First-principles data

Task: estimate the HSE06 result for the neutral point defect La_Pd (9-fold site) in LaPdTl (P31m) (vs. pure elements, 27 atoms/cell) (remark: doubtful: it includes the strain energy of another functional's geometry).
Answer: energy of formation 3.38 eV

Task: estimate the r2SCAN result for the neutral point defect V_Si (site 3 of 3) in Fe4TiSi3 (P4/mmm) (vs. pure elements, 32 atoms/cell).
Answer: energy of formation 3.04 eV

Task: estimate the HSE06 result for the neutral point defect Cu_i in K2Te5 (C2/m) (28-atom host supercell, K-rich regime) (remark: doubtful: it includes the strain energy of another functional's geometry).
Answer: energy of formation 0.48 eV

Q: What does PBEsol give for the neutral point defect La_In (next to 6 In, 6 La and 2 Sr) in SrLa5In6 (Immm) (vs. pure elements, 24 atoms/cell)?
A: The energy of formation is 1.19 eV.

Q: What does SOGGA give for a neutral Ga vacancy (8-fold site) in Ca3Cu2Ga9 (C2/m) (28-atom cell, from the pure elements) (remark: doubtful: it includes the strain energy of another functional's geometry)?
A: The energy of formation is 1.46 eV.

Q: What does PBEsol give for the neutral point defect V_Si (next to 2 Pt, 2 Ru and 1 Si) in Y2Ru3PtSi4 (P-4m2) (vs. pure elements, 30 atoms/cell)?
A: The energy of formation is 3.49 eV.

Task: estimate the MACE-MPA-0 (machine-learned potential) result for a neutral Nb-on-Ni antisite in NbCo4Ni (F-43m) (24-atom cell, from the pure elements).
Answer: energy of formation -0.58 eV

Task: estimate the r2SCAN result for the neutral point defect V_Mo in Mo2Si (I4/mcm) (24-atom host supercell, Si-rich regime).
Answer: energy of formation 1.67 eV

Task: estimate the PET-OMat-S (machine-learned potential) result for a neutral Zn vacancy in SnZnSeTe (Cm) (36-atom cell, from the pure elements) (remark: doubtful: it includes the strain energy of another functional's geometry).
Answer: energy of formation 0.96 eV

Task: estimate the PBEsol result for the neutral point defect V_Ti (site 2 of 2) in Ti3FeS6 (P-31c) (vs. pure elements, 40 atoms/cell).
Answer: energy of formation 3.97 eV

Q: What does r2SCAN+SOC give for the neutral point defect V_Al (site 1 of 2) in InAl2BP4 (Pm) (vs. pure elements, 32 atoms/cell) (remark: doubtful: it includes the strain energy of another functional's geometry)?
A: The energy of formation is 3.87 eV.

Task: estimate the LDA result for the neutral point defect Sn_Ti in TiTaSn4 (I4/mcm) (vs. pure elements, 24 atoms/cell) (remark: doubtful: it includes the strain energy of another functional's geometry).
Answer: energy of formation 0.76 eV

Q: What does rVV10 give for the neutral point defect H_i in TiPtSe3Te (P3m1) (vs. pure elements, 24 atoms/cell)?
A: The energy of formation is 0.84 eV.

Q: What does r2SCAN give for the neutral point defect v_V (site 1 of 2) in ZrV3C4 (R-3m) (vs. pure elements, 32 atoms/cell)?
A: The energy of formation is 6.00 eV.

Task: estimate the SG4 result for a neutral Hf vacancy in a sheet of HfZrNbS6 (36-atom cell, from the pure elements) (remark: doubtful: it includes the strain energy of another functional's geometry).
Answer: energy of formation 5.16 eV

Task: estimate the r2SCAN-L result for the neutral point defect V_Hf in HfTi6Sn4 (R-3m) (vs. pure elements, 44 atoms/cell) (remark: doubtful: it includes the strain energy of another functional's geometry).
Answer: energy of formation 1.89 eV

Task: estimate the PBEsol result for the neutral point defect v_Ti in TiV3 (Fm-3m) (32-atom host supercell, V-rich regime).
Answer: energy of formation 1.99 eV

Q: What does HSE06 give for the neutral point defect Rh_Sn in LaRhNiSnSb (P4/nmm) (vs. pure elements, 30 atoms/cell) (remark: doubtful: it includes the strain energy of another functional's geometry)?
A: The energy of formation is 1.28 eV.

Task: estimate the PBEsol result for a neutral Sc-on-Se antisite (site 2 of 3) in Sc6Se5S (C2/m) (36-atom cell, from the pure elements).
Answer: energy of formation 5.72 eV

Task: estimate the PBEsol result for a neutral Pt vacancy in Fe5Co7Pt2 (C2/m) (28-atom cell, from the pure elements) (remark: doubtful: it relaxed to a cell whose proportions differ from the given one's by over 8%).
Answer: energy of formation 1.62 eV

Q: What does SevenNet-l3i5 (machine-learned potential) give for a neutral Sn-on-S antisite (next to 3 Sn) in a sheet of HfSn2S3Se3 (27-atom cell, from the pure elements)?
A: The energy of formation is 0.77 eV.

Q: What does r2SCAN give for the neutral point defect Co_Ni in RhCo5Ni2 (Pmmn) (vs. pure elements, 32 atoms/cell)?
A: The energy of formation is 0.15 eV.

Task: estimate the r2SCAN+D3(BJ) result for a neutral Al vacancy in Ti2Al (P-62m) (36-atom cell, Al-rich).
Answer: energy of formation 3.73 eV

Q: What does r2SCAN+SOC give for the neutral point defect Zr_Pd (site 2 of 3) in Zr3Pd5 (P4/mmm) (32-atom host supercell, Zr-rich regime) (remark: doubtful: it includes the strain energy of another functional's geometry)?
A: The energy of formation is 1.16 eV.

Q: What does HSE06 give for a neutral Ba vacancy (site 2 of 2) in KBa2TlI6 (R3) (30-atom cell, from the pure elements)?
A: The energy of formation is 6.90 eV.

Task: estimate the HSE06 result for the neutral point defect V_Cu (next to 6 Cu and 6 Si) in Cu3Si2 (R-3m) (35-atom host supercell, Si-rich regime) (remark: doubtful: it includes the strain energy of another functional's geometry).
Answer: energy of formation 0.67 eV

Task: estimate the r2SCAN result for the neutral point defect V_Ru in RuRhCo (I4mm) (vs. pure elements, 27 atoms/cell).
Answer: energy of formation 1.60 eV

Task: estimate the r2SCAN result for a neutral Te vacancy in SrAg2Te2 (P-3m1) (45-atom cell, from the pure elements).
Answer: energy of formation 2.61 eV

Q: What does PET-OMat-S (machine-learned potential) give for a neutral Ga-on-Mg antisite (next to 4 Ga and 8 Mg) in Mg6GaSn (P4/mmm) (32-atom cell, from the pure elements)?
A: The energy of formation is -0.21 eV.

Q: What does PBEsol give for the neutral point defect V_Sb (site 1 of 2) in Sc6AsP2Sb3 (C2/m) (vs. pure elements, 36 atoms/cell)?
A: The energy of formation is 2.37 eV.

Q: What does PET-OMat-S (machine-learned potential) give for the neutral point defect Y_i in LaY2In6 (P6/mmm) (vs. pure elements, 27 atoms/cell)?
A: The energy of formation is 2.56 eV.

Task: estimate the PBEsol result for a neutral Ni-on-Ru antisite in RuPt2NiAl4 (I4/mmm) (32-atom cell, from the pure elements).
Answer: energy of formation 0.56 eV